Computed values

Crystal & Symmetry & System & Method & Remark & Result \\
\hline
monoclinic Ag3SnSb & P21/m & - & vdW-DF2 & - & E_form 0.13 eV atom⁻¹ \\
monoclinic Pd5Ni & C2/m & - & SevenNet-0 (machine-learned potential) & - & B0 181 GPa \\
tetragonal Ni7Al & I4/mmm & - & EAM (force field) & - & lowest Γ-point phonon frequency excluding acoustic modes (imaginary reported as negative) 159.5 cm⁻¹ \\
orthorhombic TiIr2(100) slab & Cmmm & film thickness 7.7 Å & r2SCAN+rVV10 & - & workfunction 4.86 eV \\
tetragonal Ba2GaBi5 & I4mm & - & DFT-PBEsol & - & electronic DOS in a window of about ±0.4 eV centered on the Fermi energy 0.528 states/eV per atom \\
Bf-TiB(100) slab & - & film thickness 6.5 Å & DFT-HSE06 & doubtful: it includes the strain energy of another functional's geometry & γ_surf 3.56 J/m² \\
rhombohedral CuInS2(11-20) slab & R3m & film thickness 3.9 Å & G0W0+BSE & - & binding energy of the lowest zero-momentum exciton 1.002 eV; E_opt (first bright exciton) 2.179 eV \\
monoclinic PtTa2Te2Se4 & C2/m & - & rVV10 & - & volume 24.7 A^3/atom \\